Computed values

Formula, Space group, System, Method, Remark, Result, expt.
LaZnP, Cmcm, -, HSE06, -, density of states N(E) averaged over approximately EF ± 0.4 eV 0.279 states/eV per atom, -
Ag1 Al2 Au1 La8, No. 139, -, TM, -, density of states N(E) averaged over approximately EF ± 0.4 eV 1.018 states/eV per atom, -
PdPt2TeS5, Cm, -, vdW-DF-cx, -, density of states N(E) averaged over approximately EF ± 0.4 eV 0.251 states/eV per atom; mixing energy relative to Pt₃TeS₅ and Pd₃TeS₅ in the Cm structure -0.553 meV atom⁻¹, -
Co1 Mn1 Ni2 Te8, No. 12, -, r²SCAN, not the ground state, density of states N(E) averaged over approximately EF ± 0.4 eV 0.439 states/eV per atom; spin polarisation in the vicinity of the Fermi level 12.34 %; max. atomic spin moment ms 3.546 Bohr magnetons, -
C2 N1 O3 Y6, No. 12, -, HSE06, -, density of states N(E) averaged over approximately EF ± 0.4 eV 0.122 states/eV per atom; mixing energy relative to Y₂NO and Y₂CO in the R3̄m structure -34.75 meV atom⁻¹, -
Co6ZnGaSn4, P6/mmm, -, HSE12s, -, density of states N(E) averaged over approximately EF ± 0.4 eV 0.297 states/eV per atom; spin polarisation in the vicinity of the Fermi level 2.74 %; max. atomic spin moment ms 2.051 Bohr magnetons, -
Ca1 Ge1, No. 63, -, optB88-vdW, -, density of states N(E) averaged over approximately EF ± 0.4 eV 0.423 states/eV per atom, -
Ag10 In1 Sn1, No. 12, "biaxial ε∥ = -1.5%, (001) plane", LDA, -, density of states N(E) averaged over approximately EF ± 0.4 eV 0.292 states/eV per atom, -
Fe₃Se₄ (triiron tetraselenide), No. 227, pressurized to 5 GPa, r²SCAN, -, density of states N(E) averaged over approximately EF ± 0.4 eV 0.735 states/eV per atom; spin polarisation in the vicinity of the Fermi level -7.43 %; max. atomic spin moment ms 2.608 Bohr magnetons, "Fe3Se4 (monoclinic, pseudo NiAs type, C2/m) at ambient pressure: ordered moment 2.89 μB (powder, for Fe, 4.2 K, Fe(1) site, 2(c), neutron diffraction)"
Ir1 O8 W3, No. 71, -, r²SCAN, -, density of states N(E) averaged over approximately EF ± 0.4 eV 0.451 states/eV per atom, -
Cd1 In4 Mg4 Zn3, No. 215, -, PBEsol, -, density of states N(E) averaged over approximately EF ± 0.4 eV 0.350 states/eV per atom; largest normal-mode wavenumber at the simulation cell's Brillouin-zone center 218.0 1/cm; mixing energy relative to MgZnIn and MgCdIn in the F4̄3m structure 1.710 meV atom⁻¹, -
Al2 O9 Sr3 Ti1, No. 164, "biaxial ε∥ = +1%, (0001) plane", LDA, -, density of states N(E) averaged over approximately EF ± 0.4 eV 0.566 states/eV per atom, -
Ga1 In1 Ni1 Zr6, No. 174, -, HSE12, -, density of states N(E) averaged over approximately EF ± 0.4 eV 0.742 states/eV per atom; shear modulus (VRH average) 65.29 GPa; aggregate Young's modulus Y (VRH) 165.1 GPa; largest normal-mode wavenumber at the simulation cell's Brillouin-zone center 221.8 1/cm; mixing energy relative to Zr₆NiIn₂ and Zr₆NiGa₂ in the P6̄2m structure -0.868 meV atom⁻¹; Poisson's ratio (Voigt–Reuss–Hill average) 0.265, -
InGaAl2B2Sb6, Cm, -, r²SCAN, -, density of states N(E) averaged over approximately EF ± 0.4 eV 0.059 states/eV per atom; largest normal-mode wavenumber at the simulation cell's Brillouin-zone center 537.1 1/cm; mixing energy relative to InAlBSb₃ and GaAlBSb₃ in the P3m1 structure 4.588 meV atom⁻¹, -
Nb1 Ru6 Si4 W1, No. 139, -, rev-vdW-DF2, -, density of states N(E) averaged over approximately EF ± 0.4 eV 0.515 states/eV per atom, -
Co1 Ru5 Ta2, No. 139, -, r²SCAN, -, density of states N(E) averaged over approximately EF ± 0.4 eV 1.045 states/eV per atom, -
TaCu3Zn2, P4/mmm, -, HSE06, -, density of states N(E) averaged over approximately EF ± 0.4 eV 0.338 states/eV per atom, -
Cu2 Fe1 I4, No. 121, -, LDA, -, density of states N(E) averaged over approximately EF ± 0.4 eV 0.508 states/eV per atom; max. atomic spin moment ms 3.137 Bohr magnetons, -
Ba3 Lu2 O7, No. 139, "biaxial ε∥ = -1%, (110) plane", HSE06, -, density of states N(E) averaged over approximately EF ± 0.4 eV 0.642 states/eV per atom; strain energy 1.862 meV atom⁻¹; average of the two in-plane principal stresses (tension taken as positive) -1.852 GPa, -
Nb3 Ni2 Pd1 Ti6, No. 65, -, LDA, -, density of states N(E) averaged over approximately EF ± 0.4 eV 1.116 states/eV per atom, -
Ru3 Sc2 Sn1, No. 12, -, HISS, -, density of states N(E) averaged over approximately EF ± 0.4 eV 0.421 states/eV per atom, -
HfTaNi4Si4, Cmmm, -, MS0, -, density of states N(E) averaged over approximately EF ± 0.4 eV 0.523 states/eV per atom; mixing energy relative to HfNi₂Si₂ and TaNi₂Si₂ in the I4/mmm structure 5.972 meV atom⁻¹, -
B4 Ca2 N1 O1 Zn4, No. 65, -, BEEF-vdW, -, density of states N(E) averaged over approximately EF ± 0.4 eV 0.241 states/eV per atom, -
Ag5 Au1, No. 47, -, r2SCAN+rVV10, -, density of states N(E) averaged over approximately EF ± 0.4 eV 0.244 states/eV per atom, -
Br6 Ti1 Y1, No. 146, -, PBEsol+SOC, -, density of states N(E) averaged over approximately EF ± 0.4 eV 0.516 states/eV per atom; max. atomic spin moment ms 0.869 Bohr magnetons; magnitude of the largest atomic orbital magnetic moment 0.090 Bohr magnetons, -
S1 Se7 W1 Zr3, No. 6, at the lattice parameters of Mo₃WSSe₇, LDA, -, density of states N(E) averaged over approximately EF ± 0.4 eV 0.601 states/eV per atom, -
ScTiZr6Cu4, I4mm, "+2.4% biaxial strain in the (001) plane, other dimensions held", HSE06, -, density of states N(E) averaged over approximately EF ± 0.4 eV 0.505 states/eV per atom; strain energy 15.47 meV atom⁻¹; average of the two in-plane principal stresses (tension taken as positive) 5.163 GPa, -
Hf3 Sc1 Ti2, No. 38, -, PBEsol, -, density of states N(E) averaged over approximately EF ± 0.4 eV 1.014 states/eV per atom; shear modulus (VRH average) 55.26 GPa; aggregate Young's modulus Y (VRH) 140.5 GPa; largest normal-mode wavenumber at the simulation cell's Brillouin-zone center 237.5 1/cm; mixing energy relative to ScTi₅ and ScHf₅ in the P6̄2m structure 28.88 meV atom⁻¹; Poisson's ratio (Voigt–Reuss–Hill average) 0.271, -
C1 Mo1 N1 Ti1, No. 157, at the lattice parameters of HfMoCN, LDA, -, density of states N(E) averaged over approximately EF ± 0.4 eV 0.493 states/eV per atom, -
Ag6BiSb, Pmm2, -, PBEsol, -, density of states N(E) averaged over approximately EF ± 0.4 eV 0.285 states/eV per atom; shear modulus (VRH average) 15.86 GPa; aggregate Young's modulus Y (VRH) 44.98 GPa; largest normal-mode wavenumber at the simulation cell's Brillouin-zone center 145.5 1/cm; mixing energy relative to Ag₃Sb and Ag₃Bi in the Pmmn structure 5.622 meV atom⁻¹; Poisson's ratio (Voigt–Reuss–Hill average) 0.418, -
Ir3 V1, No. 221, -, SG4, -, density of states N(E) averaged over approximately EF ± 0.4 eV 0.671 states/eV per atom, -
Cd4 Cu1 Pt1, No. 123, -, r²SCAN, -, density of states N(E) averaged over approximately EF ± 0.4 eV 0.379 states/eV per atom; largest normal-mode wavenumber at the simulation cell's Brillouin-zone center 163.9 1/cm, -